First-principles data

GGA-PBE run on double perovskite La2MgMnO6 finished: largest atomic moment = 2.39 μB, magnetisation = 0.00 T, lead of parallel spins over the best other order = -6 meV per magnetic atom